{"compound": "BiPCl", "space_group": "C2/m", "method": "r²SCAN+rVV10", "electric field gradient Vzz at Cl [×10²¹ V/m²]": 4.89, "EFG asymmetry parameter η at the Cl site": 0.36, "magnitude of CQ(Cl) [MHz]": 9.65, "highest NQR transition frequency for Cl [MHz]": 4.93}
{"compound": "betaII-Li2FeSiO4", "method": "r²SCAN+U", "electric field gradient Vzz at Li [×10²¹ V/m²]": 0.038, "EFG asymmetry parameter η at the Li site": 0.85, "magnitude of CQ(Li) [MHz]": 0.037, "highest NQR transition frequency for Li [MHz]": 0.021, "electric field gradient Vzz at Fe [×10²¹ V/m²]": 13.5, "EFG asymmetry parameter η at the Fe site": 0.99}
{"compound": "Rb3TaTe2Se2", "space_group": "Fmm2", "method": "DFT-HSE06", "calculated smallest direct gap [eV]": 2.40, "calculated Eg (with SOC) [eV]": 2.29, "calculated smallest direct gap including spin–orbit coupling (SOC) [eV]": 2.29}
{"compound": "Mg8Pt2Au", "space_group": "C2/m", "method": "DFT-r2SCAN", "interband part of Im ε(ω) at a photon energy of 0.5 eV": 75, "interband part of Im ε(ω) at a photon energy of 0.75 eV": 49, "interband part of Im ε(ω) at a photon energy of 1 eV": 32, "interband part of Im ε(ω) at a photon energy of 1.25 eV": 29, "interband part of Im ε(ω) at a photon energy of 1.5 eV": 21, "interband part of Im ε(ω) at a photon energy of 2 eV": 15}
{"compound": "PbSn2I6", "space_group": "R-3m", "method": "r²SCAN+SOC", "spin-orbit-induced spin splitting in the valence band [meV]": 0.00, "VB spin-splitting coefficient α [eV Å]": 0.00, "magnitude of the conduction-band spin splitting [meV]": 0.00, "spin-splitting parameter α of the conduction band [eV Å]": 0.00}
{"compound": "ZnNiGe2O6", "space_group": "C2/c", "method": "r²SCAN+U", "mean atomic volume [A^3/atom]": 11.0}
{"compound": "ScZrIn3", "space_group": "P2_1/c", "method": "DFT-r2SCAN", "partial DOS of Sc 3d states at EF per eV and Sc atom": 0.78, "partial DOS of Zr 4d states at EF per eV and Zr atom": 1.14, "partial DOS of In 5s states at EF per eV and In atom": 0.032, "partial DOS of In 5p states at EF per eV and In atom": 0.24}
{"compound": "Ni6Rh2Zn", "space_group": "C2/m", "method": "DFT-r2SCAN", "minimum Ni–Ni interatomic distance [Å]": 2.47, "NN Ni–Rh separation [Å]": 2.51, "NN Ni–Zn separation [Å]": 2.54}
{"compound": "La3Pt7Ga4", "space_group": "C2/m", "method": "DFT-r2SCAN", "mean La Bader volume [Å3]": 19.7, "mean Pt Bader volume [Å3]": 22.3, "mean Ga Bader volume [Å3]": 13.8}
{"compound": "K2Ac2Zr3O10", "space_group": "I4/mmm", "method": "DFT-r2SCAN", "formation energy relative to the convex hull [meV atom⁻¹]": 0.0, "cohesive energy of the solid [eV per atom]": 6.59, "density ρ [g/cm³]": 6.06, "SOC-corrected formation energy [eV per atom]": -3.400}
{"compound": "Th2Rh6B", "space_group": "Fm-3m", "method": "DFT-r2SCAN", "interband part of Im ε(ω) at a photon energy of 3 eV": 14, "interband part of Im ε(ω) at a photon energy of 5 eV": 18}
{"compound": "ZrP2S8", "space_group": "P-4n2", "method": "r²SCAN+rVV10", "mean Zr Bader volume [Å3]": 12.2, "mean P Bader volume [Å3]": 9.9, "mean S Bader volume [Å3]": 30.2}
{"compound": "C18H15AlCl3P", "space_group": "P-1", "method": "r²SCAN+rVV10", "number of electrons in occupied 3p states per Al atom": 1.5, "number of electrons in occupied 2p states per C atom": 3.1, "number of electrons in occupied 3p states per P atom": 3.0, "number of electrons in occupied 1s states per H atom": 0.7, "DOS-weighted average of E − E_VBM over occupied H 1s states [eV]": -5.06, "number of electrons in occupied 3p states per Cl atom": 5.5}
{"compound": "Sr3CuSb2O9", "space_group": "C2/m", "method": "DFT-r2SCAN", "conduction-band effective mass [m_e]": 1.10}
{"compound": "Rb2KIrCl6", "space_group": "P-3m1", "method": "DFT-HSE06", "calculated smallest direct gap [eV]": 3.61, "calculated Eg (with SOC) [eV]": 3.41, "calculated smallest direct gap including spin–orbit coupling (SOC) [eV]": 3.41}
{"compound": "LaMo6Se4S4", "space_group": "P1", "method": "DFT-r2SCAN", "partial DOS of La 5d states at EF per eV and La atom": 0.17, "partial DOS of La 4f states at EF per eV and La atom": 0.081, "partial DOS of Mo 4d states at EF per eV and Mo atom": 0.87, "partial DOS of Se 4p states at EF per eV and Se atom": 0.26, "partial DOS of S 3p states at EF per eV and S atom": 0.26}